{"formula": "(010)-oriented orthorhombic Nb11Hf surface", "sg": "Cmmm, No. 65", "case": "film thickness 13.9 Å", "xc": "DFT (PBEsol)", "E_surf [J m⁻²]": 2.32}
{"formula": "rhombohedral GaInSc2O6", "sg": "R3, No. 146", "xc": "DFT (r2SCAN)", "a [Å]": 5.301, "lattice parameter c [Å]": 14.20}
{"formula": "(110)-oriented monoclinic InZnZr4 surface", "sg": "C2/m, No. 12", "case": "film thickness 14.5 Å", "xc": "DFT (PBEsol)", "electronic density of states near the Fermi level (within about 0.2 eV) [states/eV per atom]": 0.805}
{"formula": "Si4CGe3", "sg": "I-42m", "case": "(100) surface, 7.9 Å film", "xc": "hybrid DFT (HSE06)", "theoretical bandgap [eV]": 0.26}
{"formula": "(110)-oriented chalcopyrite-ordered GaInAs2 surface", "case": "film thickness 8.3 Å", "xc": "HSEsol", "theoretical bandgap [eV]": 1.64, "observed": "Ga0.5In0.5As (alloy): band gap = 0.8 eV (polycrystal, 100 K, direct, n = 5e16 to 2.5e18 cm-3, photoconductivity)"}
{"formula": "alpha-MoO3", "sg": "Pnma", "case": "Ge substituting for O (site 1 of 3), 8.33% Ge", "xc": "rVV10", "remark": "doubtful", "M_tot per cell [Bohr magnetons]": 0.248, "maximum local spin moment [Bohr magnetons]": 0.082}
{"formula": "hexagonal Al2Rh", "sg": "P-62m, No. 189", "xc": "HISS", "electronic density of states near the Fermi level (within about 0.4 eV) [states/eV per atom]": 0.203}
{"formula": "fluorite-type platinum dialuminide", "case": "substitutional Cd on the Al site, 1 out of 16", "xc": "PET-OMAD-S (machine-learned potential)", "substitution energy E_sub [eV]": 1.32}